DFT results

CoHfRhSn (F$\bar{4}$3m, cubic) | r2SCAN | net moment 0.50 μB per atom
Eu(SeO3)Cl (Pnma) | r2SCAN | net moment 0.00 μB per atom
CuEuLaO$_4$ (I4mm, tetragonal) | r2SCAN | net moment 0.00 μB per atom
CaMg$_2$MnSe$_4$ (I4/mmm, tetragonal) | r2SCAN | net moment 0.00 μB per atom
BaCa$_3$Zn (P2$_1$/m, monoclinic) | r2SCAN | net moment 0.00 μB per atom
K$_3$LiSe$_6$U$_2$ (C2/m, monoclinic) | r2SCAN+rVV10 | net moment 0.33 μB per atom
Mn$_2$NbNi$_9$ (P4/mmm, tetragonal) | r2SCAN | net moment 0.94 μB per atom
As$_2$GeLa$_4$ (I$\bar{4}$2d, tetragonal) | r2SCAN+rVV10 | net moment 0.00 μB per atom
Gd$_3$O$_7$Re (Cmcm, orthorhombic) | r2SCAN | net moment 0.00 μB per atom
CuFePt (P2$_1$/m, monoclinic) | r2SCAN | net moment 1.14 μB per atom
InScY (P6$_3$/mmc, hexagonal) | r2SCAN | net moment 0.28 μB per atom
Zr3Ti (Cmcm) | r2SCAN | net moment 0.00 μB per atom
Co$_3$Mn$_4$Ru (Pmmm, orthorhombic) | r2SCAN | net moment 1.92 μB per atom
Sc3Np(BO3)4 (C2) | r2SCAN | net moment 0.20 μB per atom
Co$_2$Pt$_6$V (C2/m, monoclinic) | r2SCAN | net moment 0.38 μB per atom
Ba$_{12}$Ca$_3$O$_{36}$Ru$_8$Sr (P$\bar{3}$m1, trigonal) | r2SCAN | net moment 0.00 μB per atom
BaLaNiSe$_3$ (Cmcm, orthorhombic) | r2SCAN+rVV10 | net moment 0.00 μB per atom
CaTi4S8 (R-3m) | r2SCAN | net moment 0.11 μB per atom
LaAcNpN₄ (I4mm) | r2SCAN | net moment 0.00 μB per atom
PPu$_2$Rh$_3$ (R$\bar{3}$m, rhombohedral) | r2SCAN | net moment 0.00 μB per atom
Ce$_4$In$_{21}$Pd$_{10}$ (C2/m, monoclinic) | r2SCAN | net moment 0.06 μB per atom
TaNi4Rh (F-43m) | r2SCAN | net moment 0.27 μB per atom
I$_6$PaSn (C2/m, monoclinic) | r2SCAN+rVV10 | net moment 0.00 μB per atom
AsCoO$_6$Sr (P312, trigonal) | r2SCAN+U | net moment 0.00 μB per atom
Al$_2$FeH$_{10}$Zr$_6$ (P$\bar{6}$2c, hexagonal) | r2SCAN | net moment 0.00 μB per atom
MnFeGe (Pnma) | r2SCAN | net moment 1.79 μB per atom
La$_3$Sn (Pm$\bar{3}$m, cubic) | r2SCAN | net moment 0.20 μB per atom
Br$_6$GaU (C2/m, monoclinic) | r2SCAN+rVV10 | net moment 0.00 μB per atom
MoMn2Pd9 (P4/mmm) | r2SCAN | net moment 0.00 μB per atom
I$_6$MnPbRb$_2$ (R$\bar{3}$, rhombohedral) | r2SCAN+U+rVV10 | net moment 0.00 μB per atom
PuRb$_2$S$_6$Y$_2$ (C2/m, monoclinic) | r2SCAN+rVV10 | net moment 0.00 μB per atom
Nb$_2$TaTi$_8$ (C2/m, monoclinic) | r2SCAN | net moment 0.22 μB per atom